Computed values

Within r2SCAN+rVV10, P63/mmc V2AlC(0001) on P63/mmc K3Sb(0001) (remark: this method failed a lab check: work of separation) is found to have an interfacial work of separation of 0.637 J/m^2.

ZnO (11-20)/CaGeN2 (001) was studied in r2SCAN+rVV10, where its interfacial work of separation equals 2.68 J/m^2, its shortest nearest-neighbour distance across the interface equals 1.87 Å and its interfacial dipole shift equals 1.71 eV.

YAlO3 (001)/cubic LaAlO3 (110) was studied in r2SCAN+rVV10, where its interfacial work of separation equals 3.92 J/m^2, its shortest nearest-neighbour distance across the interface equals 1.87 Å and its interfacial dipole shift equals 0.481 eV.

Within r2SCAN+rVV10, CsF (110)/Zn2SnO4 (010) [spinel (110)], fit 2 is found to have an interfacial work of separation of 1.15 J/m^2, a shortest nearest-neighbour distance across the interface of 2.07 Å and an interfacial dipole shift of -2.41 eV.

Fm-3m CdO(100) on P3121 GeO2(01-11), fit 2 was studied in r2SCAN+rVV10, where its interfacial work of separation equals 1.79 J/m^2, its shortest nearest-neighbour distance across the interface equals 1.76 Å and its interfacial dipole shift equals -1.78 eV.

Within r2SCAN+rVV10, Fm-3m Al(100) on Cmce Ba5Sb4(100) (remark: this method failed a lab check: work of separation) is found to have an interfacial work of separation of 1.17 J/m^2.

P-3m1 La2O3(0001) on P-31m SrSb2O6(11-20) was studied in r2SCAN+rVV10, where its interfacial work of separation equals 1.77 J/m^2, its shortest nearest-neighbour distance across the interface equals 1.95 Å and its interfacial dipole shift equals -1.34 eV.

IrO2 (100)/Ti2InN (10-10), fit 2 was studied in r2SCAN+rVV10, where its interfacial work of separation equals 3.84 J/m^2, its shortest nearest-neighbour distance across the interface equals 1.87 Å and its contact potential difference Φ(IrO2) − Φ(Ti2InN) equals 2.30 eV.

Within r2SCAN+rVV10, Fm-3m RbF(100) on I4/mmm Sr2TiO4(001) is found to have an interfacial work of separation of 0.922 J/m^2, a shortest nearest-neighbour distance across the interface of 2.59 Å and an interfacial dipole shift of -1.25 eV.

Within r2SCAN+rVV10, MoSe2 (0001)/InGaO3 (0001) is found to have an interfacial work of separation of 0.303 J/m^2, a shortest nearest-neighbour distance across the interface of 3.20 Å and an interfacial dipole shift of -0.185 eV.

Pm-3m BaZrO3(110) on R-3m LaSb5O12(10-14) was studied in r2SCAN+rVV10, where its interfacial work of separation equals 1.45 J/m^2, its shortest nearest-neighbour distance across the interface equals 1.89 Å and its interfacial dipole shift equals -0.769 eV.

Within r2SCAN+rVV10, CsF (110)/ZnSnAs2 (110), fit 2 is found to have an interfacial work of separation of 0.626 J/m^2, a shortest nearest-neighbour distance across the interface of 2.06 Å and an interfacial dipole shift of -2.71 eV.

the Ir (001)/La2SiO5 (−101) interface was studied in r2SCAN+rVV10 (remark: this method failed a lab check: a work of adhesion's change between two substrates), where its interfacial work of separation equals 1.38 J/m^2, its W_adh (upper limit 2 × metal surface energy) equals 1.38 J/m^2 and its contact angle equals 128 degrees.

Fd-3m Gd2Ti2O7(110) on Pm-3m KZnF3(110) was studied in r2SCAN+rVV10, where its interfacial work of separation equals 0.890 J/m^2, its shortest nearest-neighbour distance across the interface equals 1.91 Å and its interfacial dipole shift equals -0.201 eV.

Within r2SCAN+rVV10, Ca4As2O (001)/Ge (100) is found to have an interfacial work of separation of 0.962 J/m^2, a shortest nearest-neighbour distance across the interface of 2.58 Å and an interfacial dipole shift of -1.66 eV.

Within r2SCAN+rVV10, PbS (111)/Ag2BaSnS4 (100) is found to have an interfacial work of separation of 0.334 J/m^2, a shortest nearest-neighbour distance across the interface of 3.11 Å and an interfacial dipole shift of -0.404 eV.

Within r2SCAN+rVV10, monoclinic Ga2O3 (100)/trigonal Si3N4 (10-10) is found to have an interfacial work of separation of 1.69 J/m^2, a shortest nearest-neighbour distance across the interface of 1.64 Å and an interfacial dipole shift of 0.198 eV.

Within r2SCAN+rVV10, YNbO4 (010)/YCuO2 (10-10) is found to have an interfacial work of separation of 1.28 J/m^2, a shortest nearest-neighbour distance across the interface of 2.20 Å and an interfacial dipole shift of 0.856 eV.

Within r2SCAN+rVV10, K (111)/CaF2 (111) (remark: this method failed a lab check: work of separation) is found to have an interfacial work of separation of 0.158 J/m^2.

In (110)/CaH2 (100) was studied in r2SCAN+rVV10 (remark: this method failed a lab check: work of separation), where its interfacial work of separation equals 0.510 J/m^2.

Within r2SCAN+rVV10, Ar (110)/ZnTe (110) is found to have an interfacial work of separation of 0.0876 J/m^2, a shortest nearest-neighbour distance across the interface of 3.31 Å and an interfacial dipole shift of -0.228 eV.

Within r2SCAN+rVV10, P63/mmc Nb2AlC(0001) on Pnma SrHfO3(001) (remark: this method failed a lab check: work of separation) is found to have an interfacial work of separation of 2.18 J/m^2.

Within r2SCAN+rVV10, Dy2O3 (110)/InSe (0001) (P63/mmc) is found to have an interfacial work of separation of 0.397 J/m^2, a shortest nearest-neighbour distance across the interface of 2.83 Å and an interfacial dipole shift of -0.320 eV.

Ti5Si4 (001)/BAs (100) was studied in r2SCAN+rVV10 (remark: this method failed a lab check: work of separation), where its interfacial work of separation equals 3.49 J/m^2.

Within r2SCAN+rVV10, Pt (111)/InBi (102) is found to have an interfacial work of separation of 2.31 J/m^2, a shortest nearest-neighbour distance across the interface of 2.66 Å and a contact potential difference Φ(Pt) − Φ(InBi) of 1.63 eV.

AgCl (100)/AgBr (100) was studied in r2SCAN+rVV10, where its interfacial work of separation equals 0.796 J/m^2, its shortest nearest-neighbour distance across the interface equals 2.73 Å and its interfacial dipole shift equals 0.311 eV.

Within r2SCAN+rVV10, P63/mmc Ru(0001) on Fddd Sc2Te3(001) (remark: this method failed a lab check: work of separation) is found to have an interfacial work of separation of 1.83 J/m^2.

BaO (100)/Bi2TeO5 (100) was studied in r2SCAN+rVV10, where its interfacial work of separation equals 0.938 J/m^2, its shortest nearest-neighbour distance across the interface equals 2.27 Å and its interfacial dipole shift equals -1.72 eV.

Within r2SCAN+rVV10, Mg2NF (001)/AlGaAs2 (100) [zincblende (110)] is found to have an interfacial work of separation of 0.634 J/m^2, a shortest nearest-neighbour distance across the interface of 1.88 Å and an interfacial dipole shift of -1.35 eV.

Within r2SCAN+rVV10, Mo2B (001)/MoSe2 (0001) (remark: this method failed a lab check: work of separation) is found to have an interfacial work of separation of 1.73 J/m^2.

Within r2SCAN+rVV10, BaF2 (111)/Pd3P2S8 (0001) is found to have an interfacial work of separation of 0.0979 J/m^2, a shortest nearest-neighbour distance across the interface of 2.75 Å and an interfacial dipole shift of -0.141 eV.

Mg (0001)/Ti2Se (010) was studied in r2SCAN+rVV10, where its interfacial work of separation equals 1.53 J/m^2, its shortest nearest-neighbour distance across the interface equals 2.58 Å and its contact potential difference Φ(Mg) − Φ(Ti2Se) equals 0.131 eV.